Computed values

We ran DFT-r2SCAN on Ba3Mo2O9 (R-3c) and found that its elongation of the Wulff polyhedron is 1, its flatness of the crystal's equilibrium form is 1.53, its percentage of total facet area from the dominant form in the equilibrium morphology is 77 %, its ⟨γ⟩_Wulff is 0.47 J/m², its formation energy E_f of 5 nm NPs is -2.728 eV/atom and its Wulff shape sphericity Ψ is 0.857.